Computed values

- Mg2SnSiN4 (Pc): an optimally tuned hybrid (PBE-based) tuned amount of Fock exchange in the short range 25.0 %, spread Ω of the Wannier function used in the optimal tuning 1.40 Å²
- zinc(II) sulfate (#62): an optimally tuned hybrid (PBE-based) tuned amount of Fock exchange in the short range 33.8 %, spread Ω of the Wannier function used in the optimal tuning 1.38 Å²
- Ge₇O₂₇Si₅Sr₃ (#1): an optimally tuned hybrid (PBE-based) tuned amount of Fock exchange in the short range 28.7 %, spread Ω of the Wannier function used in the optimal tuning 0.87 Å²
- beta-gallium monosulfide (#194): an optimally tuned hybrid (PBE-based) tuned amount of Fock exchange in the short range 27.4 %, spread Ω of the Wannier function used in the optimal tuning 2.17 Å²
- gamma-copper monoiodide (#216): an optimally tuned hybrid (PBE-based) tuned amount of Fock exchange in the short range 28.5 %, spread Ω of the Wannier function used in the optimal tuning 2.85 Å²
- CdS₄Y₂ thiospinel: an optimally tuned hybrid (PBE-based) tuned amount of Fock exchange in the short range 33.5 %, spread Ω of the Wannier function used in the optimal tuning 2.23 Å²
- Mg3ZnIn8S16 (Pm): an optimally tuned hybrid (PBE-based) tuned amount of Fock exchange in the short range 30.5 %, spread Ω of the Wannier function used in the optimal tuning 1.96 Å²
- GaMg₂NaTe₄ (#31): an optimally tuned hybrid (PBE-based) tuned amount of Fock exchange in the short range 38.9 %, spread Ω of the Wannier function used in the optimal tuning 2.93 Å²
- Mg₁₃S₁₂Te (#12): an optimally tuned hybrid (PBE-based) tuned amount of Fock exchange in the short range 38.2 %, spread Ω of the Wannier function used in the optimal tuning 2.88 Å²
- NaAu3Hf2O6 (C2/m): an optimally tuned hybrid (PBE-based) tuned amount of Fock exchange in the short range 31.5 %, spread Ω of the Wannier function used in the optimal tuning 1.52 Å²
- Li₅O₅Ta (#12): an optimally tuned hybrid (PBE-based) tuned amount of Fock exchange in the short range 29.7 %, spread Ω of the Wannier function used in the optimal tuning 1.02 Å²
- ordered Mg₀.₂₅Zn₀.₇₅O (#31): an optimally tuned hybrid (PBE-based) tuned amount of Fock exchange in the short range 28.8 %, spread Ω of the Wannier function used in the optimal tuning 0.94 Å²
- As₃B₄O₁₆Sb (#146): an optimally tuned hybrid (PBE-based) tuned amount of Fock exchange in the short range 30.2 %, spread Ω of the Wannier function used in the optimal tuning 0.87 Å²
- F₆GeHg (#148): an optimally tuned hybrid (PBE-based) tuned amount of Fock exchange in the short range 40.1 %, spread Ω of the Wannier function used in the optimal tuning 0.54 Å²
- AlBiSe₃ (#40): an optimally tuned hybrid (PBE-based) tuned amount of Fock exchange in the short range 26.0 %, spread Ω of the Wannier function used in the optimal tuning 3.43 Å²
- zinc telluride: an optimally tuned hybrid (PBE-based) tuned amount of Fock exchange in the short range 31.1 %, spread Ω of the Wannier function used in the optimal tuning 3.74 Å²